Fe2Zn3 (I4/mmm); r²SCAN, from the optical spectrum; plasma energy of the free electrons: 6.59 eV
spinel Sn3N4 (Fd-3m); DFT-HSE06; lattice thermal conductivity along a at 300 K by the Boltzmann equation in HSE06: 45.16 W/(m K); lattice thermal conductivity along b at 300 K by the Boltzmann equation in HSE06: 45.16 W/(m K); lattice thermal conductivity along c at 300 K by the Boltzmann equation in HSE06: 45.16 W/(m K); free path beyond which half of the heat is carried at 300 K by the Boltzmann equation in HSE06: 352.7 nm; mean lattice thermal conductivity with one isotope of each element at 300 K by the Boltzmann equation in HSE06: 48.12 W/(m K); share of the heat-carrying phonons' scattering that is by four-phonon collisions at 300 K by the Boltzmann equation in HSE06: 2.3 %